Computed values

* monoclinic PdSeCl (space group C2/m): r²SCAN+rVV10 density 5.32 g/cm3, energy relative to competing phases 32 meV/atom, E_coh per atom 3.35 eV/atom
* monoclinic Rb2Fe2O5 (space group C2/m): r²SCAN+U density 4.46 g/cm3, energy relative to competing phases 88 meV/atom
* monoclinic Ca4MnO5 (space group Cm): r²SCAN+U density 3.55 g/cm3, energy relative to competing phases 54 meV/atom
* NaSH (space group R3m): r²SCAN density 1.83 g/cm3, energy relative to competing phases -88 meV/atom, E_coh per atom 2.93 eV/atom [measured: NaSH (R-3m): density 1.79 g/cm³ (298 K)]
* hexagonal LuRuGe (space group P-62m): r²SCAN density 11.14 g/cm3, energy relative to competing phases -57 meV/atom, E_coh per atom 5.63 eV/atom, DOS at the Fermi level 0.27 per eV per atom
* Lu2FeS4 (space group Fd-3m): r²SCAN density 5.63 g/cm3, energy relative to competing phases 49 meV/atom, E_coh per atom 5.36 eV/atom
* hexagonal BaHgPb (space group P6_3/mmc): r²SCAN density 8.47 g/cm3, energy relative to competing phases 10 meV/atom, E_coh per atom 2.41 eV/atom, DOS at the Fermi level 0.07 per eV per atom
* rhombohedral Nb2CN (space group R3m): r²SCAN density 7.91 g/cm3, energy relative to competing phases 77 meV/atom, E_coh per atom 7.23 eV/atom, DOS at the Fermi level 0.44 per eV per atom
* Si4BiAs5 (space group P-3m1): r²SCAN+rVV10 density 4.69 g/cm3, E_coh per atom 3.75 eV/atom
* monoclinic Al2V4O13 (space group C2/m): GGA-PBE density 1.83 g/cm3, energy relative to competing phases 18 meV/atom, E_coh per atom 6.14 eV/atom
* monoclinic YCuCl4 (space group Pc): r²SCAN+D4 density 3.28 g/cm3, energy relative to competing phases 76 meV/atom
* BeMnCl4 (space group Cmcm): r²SCAN+U density 2.65 g/cm3
* monoclinic La2NiAlO6 (space group P2_1/c): r²SCAN+U density 6.84 g/cm3, energy relative to competing phases 15 meV/atom
* tetragonal RbBiV2O6 (space group P4/mmm): r²SCAN+U density 5.46 g/cm3
* orthorhombic CsNp2Se6 (space group Immm): r²SCAN density 6.43 g/cm3, energy relative to competing phases -62 meV/atom, E_coh per atom 4.18 eV/atom, DOS at the Fermi level 0.40 per eV per atom
* tetragonal TlAuTe2 (space group P4/mbm): r²SCAN+rVV10 density 8.64 g/cm3, E_coh per atom 2.97 eV/atom, DOS at the Fermi level 0.041 per eV per atom
* monoclinic Li10Cu2BN5 (space group C2/m): r²SCAN density 2.08 g/cm3, energy relative to competing phases 107 meV/atom, E_coh per atom 3.47 eV/atom
* defect chalcopyrite cadmium thiogallate: r²SCAN+rVV10 density 4.03 g/cm3, E_coh per atom 3.66 eV/atom [measured: density 4.03 g/cm³ (defect chalcopyrite)]
* triclinic Rb5Nb4VO15 (space group P1): r²SCAN+rVV10 density 4.78 g/cm3, energy relative to competing phases 28 meV/atom, E_coh per atom 5.85 eV/atom
* Mn2FeF6 (space group P42/mnm): PBE+U density 3.80 g/cm3
* ThCr2Si2-type LuIr2Si2 (space group I4/mmm): r²SCAN density 12.78 g/cm3, energy relative to competing phases -76 meV/atom, E_coh per atom 6.71 eV/atom, DOS at the Fermi level 0.33 per eV per atom
* tetragonal K4CrS4 (space group P-42_1c): GGA-PBE density 2.06 g/cm3, energy relative to competing phases -25 meV/atom, E_coh per atom 3.22 eV/atom
* tetragonal cesium tetrafluoroborate (CsBF4) (space group I-42m): r²SCAN+rVV10 density 3.04 g/cm3, energy relative to competing phases 42 meV/atom, E_coh per atom 5.02 eV/atom [measured: CsBF4 (barite type, Pnma): density 3.305 g/cm³]
* orthorhombic CrVBr6 (space group Fdd2): r²SCAN+U density 4.28 g/cm3, energy relative to competing phases 7 meV/atom
* orthorhombic CaNiSi (space group Pnma), treated as non-magnetic: r²SCAN density 4.14 g/cm3, E_coh per atom 4.31 eV/atom, DOS at the Fermi level 0.58 per eV per atom
* rhombohedral FrCsSe2 (space group R3m): r²SCAN density 4.38 g/cm3, energy relative to competing phases 56 meV/atom
* Gd4Si2Bi (space group I-42d): r²SCAN density 7.93 g/cm3, energy relative to competing phases 60 meV/atom, E_coh per atom 4.77 eV/atom, DOS at the Fermi level 0.47 per eV per atom
* tetragonal Mn5CoGa2 (space group P-4m2): r²SCAN density 7.20 g/cm3, E_coh per atom 3.50 eV/atom, DOS at the Fermi level 0.46 per eV per atom
* layered perovskite potassium tetrafluoromanganate(II): r²SCAN density 3.03 g/cm3, energy relative to competing phases 0 meV/atom, E_coh per atom 4.19 eV/atom [measured: density 3 g/cm³ (K2NiF4 type, pycnometry)]
* orthorhombic Sc2AlSi2 (space group Immm): r²SCAN density 3.29 g/cm3, energy relative to competing phases 11 meV/atom, E_coh per atom 4.92 eV/atom, DOS at the Fermi level 0.47 per eV per atom
* Sr3N2Te (space group P21/c): r²SCAN density 4.65 g/cm3, energy relative to competing phases 96 meV/atom, E_coh per atom 3.95 eV/atom, DOS at the Fermi level 0.04 per eV per atom
* tetragonal Na4Ca4Al7F33 (space group I4/mmm): r²SCAN density 2.78 g/cm3, energy relative to competing phases 22 meV/atom, E_coh per atom 5.21 eV/atom